DFT results

Q: What does hybrid DFT (HSE06) give for Y₂Sc₂Si₂N (I4/mmm, No. 139) (fixed Y₂Sc₂Ge₂N cell)?
A: The D(E) averaged from about 0.2 eV below to about 0.2 eV above EF is 0.590 states/eV per atom.

Task: estimate the DFT (r2SCAN) result for LaScGa4 (P6/mmm).
Answer: D(E) averaged from about 0.2 eV below to about 0.2 eV above EF 0.577 states/eV per atom, directionally averaged bare plasma frequency 4.131 eV, free-carrier plasma energy in the ab plane 4.230 eV, c-axis unscreened plasma energy 3.925 eV, bulk resistivity × MFP, directional mean 14.81 10⁻¹⁶ Ω m² and in-plane ρ0 × λ (⊥ c) 15.11 10⁻¹⁶ Ω m²

Q: What does mBEEF give for Sc₆Sn₂C (Fm-3m, No. 225) (fixed Sc₆Sn₂O cell)?
A: The D(E) averaged from about 0.2 eV below to about 0.2 eV above EF is 1.037 states/eV per atom.

Q: What does DFT (LDA) give for Nb₂InC MAX phase (P6₃/mmc, No. 194)?
A: The D(E) averaged from about 0.2 eV below to about 0.2 eV above EF is 0.433 states/eV per atom.

Q: What does HISS give for La₂Pt₂Al (Immm, No. 71) (fixed La₂Ni₂Al cell)?
A: The D(E) averaged from about 0.2 eV below to about 0.2 eV above EF is 0.430 states/eV per atom.

Q: What does optB88-vdW give for In₅N₄P (R3m, No. 160) (uniaxial strain ε = -1.5% along [0001])?
A: The D(E) averaged from about 0.2 eV below to about 0.2 eV above EF is 0.068 states/eV per atom.

Task: estimate the AM05 result for Zr₂AgIn (Cmmm, No. 65) (fixed Zr₂ZnIn cell).
Answer: D(E) averaged from about 0.2 eV below to about 0.2 eV above EF 1.009 states/eV per atom and mean Fermi velocity ⟨vF⟩ 3.805 10⁵ m/s

Task: estimate the vdW-DF3-opt1 result for SrGa₂Bi (P4/mmm, No. 123).
Answer: D(E) averaged from about 0.2 eV below to about 0.2 eV above EF 0.505 states/eV per atom

Q: What does DFT (r2SCAN) give for Ca2InCuP2 (P-6m2) (on the lattice of Ca2AuCuP2)?
A: The D(E) averaged from about 0.2 eV below to about 0.2 eV above EF is 0.426 states/eV per atom.

Q: What does hybrid DFT (HSE06) give for MnAu2Ga (Fm-3m)?
A: The D(E) averaged from about 0.2 eV below to about 0.2 eV above EF is 0.273 states/eV per atom, the spin polarisation near the Fermi level is -17.12 % and the maximum spin magnetic moment on a single atom is 4.504 μ_B.

Q: What does HSE12 give for ordered Ga₀.₆In₀.₄Bi (I-4m2, No. 119) ((100) biaxial strain, ε = +1.6%)?
A: The D(E) averaged from about 0.2 eV below to about 0.2 eV above EF is 0.031 states/eV per atom, the total energy per atom referenced to zero strain is 4.583 meV atom⁻¹ and the average in-plane stress (tensile positive) is 1.282 GPa.

Q: What does DFT (LDA) give for LaNi2P2 (I4/mmm) (+2% biaxial strain in the (001) plane)?
A: The D(E) averaged from about 0.2 eV below to about 0.2 eV above EF is 0.400 states/eV per atom, the total energy per atom referenced to zero strain is 9.221 meV atom⁻¹ and the average in-plane stress (tensile positive) is 4.940 GPa.

Q: What does DFT (LDA) give for In₂Al (C2/m, No. 12) (fixed In₂Sn cell) (remark: doubtful)?
A: The D(E) averaged from about 0.2 eV below to about 0.2 eV above EF is 0.500 states/eV per atom.

Task: estimate the DFT (r2SCAN) result for TaRuGe (P-6m2).
Answer: D(E) averaged from about 0.2 eV below to about 0.2 eV above EF 0.466 states/eV per atom, mean Fermi velocity ⟨vF⟩ 6.200 10⁵ m/s, directionally averaged bare plasma frequency 5.808 eV, free-carrier plasma energy in the ab plane 5.104 eV, c-axis unscreened plasma energy 7.008 eV and bulk resistivity × MFP, directional mean 9.862 10⁻¹⁶ Ω m²

Q: What does LAK give for RbCO3 (R-3c) (on the lattice of CsCO3) (remark: doubtful: the average over energy may be far from the value at the Fermi level itself, and can even change the other way)?
A: The D(E) averaged from about 0.2 eV below to about 0.2 eV above EF is 1.115 states/eV per atom.

Q: What does r2SCAN-L give for LaPtP (P-6m2, No. 187)?
A: The D(E) averaged from about 0.2 eV below to about 0.2 eV above EF is 0.359 states/eV per atom and the mean Fermi velocity ⟨vF⟩ is 3.207 10⁵ m/s.

Task: estimate the hybrid DFT (HSE06) result for Sc2Se (I4/mmm) (on the lattice of Sc2Te).
Answer: D(E) averaged from about 0.2 eV below to about 0.2 eV above EF 0.716 states/eV per atom

Task: estimate the r2SCAN+SOC result for ScGe (Cmcm, No. 63) (+4.5% shear, axes [001] and [100]).
Answer: D(E) averaged from about 0.2 eV below to about 0.2 eV above EF 0.473 states/eV per atom, mean Fermi velocity ⟨vF⟩ 4.705 10⁵ m/s, total energy per atom referenced to zero strain 12.55 meV atom⁻¹ and shear stress τ 4.708 GPa

Q: What does WC+SOC give for Mg₂ZrIn (P4/mmm, No. 123)?
A: The D(E) averaged from about 0.2 eV below to about 0.2 eV above EF is 0.504 states/eV per atom and the mean Fermi velocity ⟨vF⟩ is 4.305 10⁵ m/s.

Q: What does AM05 give for ZrNbAs (I4/mmm, No. 139) ((001) biaxial strain, ε = +0.8%)?
A: The D(E) averaged from about 0.2 eV below to about 0.2 eV above EF is 0.541 states/eV per atom.

Task: estimate the hybrid DFT (HSE06) result for V₅Au (Cmmm, No. 65).
Answer: D(E) averaged from about 0.2 eV below to about 0.2 eV above EF 0.562 states/eV per atom

Q: What does hybrid DFT (HSE06) give for TiV₂Ru (F-43m, No. 216) (9 GPa)?
A: The D(E) averaged from about 0.2 eV below to about 0.2 eV above EF is 0.906 states/eV per atom and the mean Fermi velocity ⟨vF⟩ is 4.636 10⁵ m/s.

Q: What does hybrid DFT (HSE06) give for YTiPt₄Al₂ (P-6m2, No. 187)?
A: The D(E) averaged from about 0.2 eV below to about 0.2 eV above EF is 0.543 states/eV per atom.

Task: estimate the DFT (r2SCAN) result for TaNb₃AsBi₃ (Pmm2, No. 25) (uniaxial strain ε = +1.2% along [010]).
Answer: D(E) averaged from about 0.2 eV below to about 0.2 eV above EF 0.269 states/eV per atom, total energy per atom referenced to zero strain 1.045 meV atom⁻¹ and uniaxial tensile stress (negative in compression) 1.235 GPa

Task: estimate the r2SCAN+SOC result for γ′-Pt₃Al (uniaxial strain ε = -2.25% along [111]).
Answer: D(E) averaged from about 0.2 eV below to about 0.2 eV above EF 0.598 states/eV per atom, mean Fermi velocity ⟨vF⟩ 3.711 10⁵ m/s, total energy per atom referenced to zero strain 7.591 meV atom⁻¹ and uniaxial tensile stress (negative in compression) -7.474 GPa

Q: What does hybrid DFT (HSE06) give for Hg2SnSiAs4 (I-42m)?
A: The D(E) averaged from about 0.2 eV below to about 0.2 eV above EF is 0.019 states/eV per atom, the arithmetic mean of the Voigt and Reuss shear moduli is 29.79 GPa, the Hill Young's modulus EH is 76.97 GPa, the elastic stiffness constant C11 is 85.22 GPa, the elastic stiffness constant C12 is 48.96 GPa and the elastic stiffness constant C13 is 48.55 GPa.

Q: What does DFT (LDA) give for Sc₂HfN₂ (Immm, No. 71)?
A: The D(E) averaged from about 0.2 eV below to about 0.2 eV above EF is 0.506 states/eV per atom.

Q: What does DFT (LDA) give for NbTiAl (Imma)?
A: The D(E) averaged from about 0.2 eV below to about 0.2 eV above EF is 0.955 states/eV per atom.

Task: estimate the DFT (r2SCAN) result for CsCuF₅ (C2/m, No. 12) (fixed CsAgF₅ cell) (remark: doubtful).
Answer: D(E) averaged from about 0.2 eV below to about 0.2 eV above EF 0.141 states/eV per atom

Task: estimate the DFT (LDA) result for Pb3Ge5 (Pmm2).
Answer: D(E) averaged from about 0.2 eV below to about 0.2 eV above EF 0.170 states/eV per atom, arithmetic mean of the Voigt and Reuss shear moduli 25.81 GPa, Hill Young's modulus EH 66.27 GPa, isotropic Poisson ratio (VRH) 0.284, vL (polycrystal) 3.375 km/s and polycrystalline shear wave velocity 1.855 km/s

Q: What does rSCAN give for Ta₂Si (P6₃/mmc, No. 194)?
A: The D(E) averaged from about 0.2 eV below to about 0.2 eV above EF is 0.686 states/eV per atom.

Q: What does DFT-PBEsol give for Mn₂AlGe (I4mm, No. 107)?
A: The D(E) averaged from about 0.2 eV below to about 0.2 eV above EF is 0.630 states/eV per atom and the mean Fermi velocity ⟨vF⟩ is 2.030 10⁵ m/s.